Simulation summary

r2SCAN, from the optical spectrum run on MnSc4Zr3N8 [R-3m, rhombohedral], wavelength: 633, thickness: 10 finished: Drude plasma energy ħω_p = 4.36 eV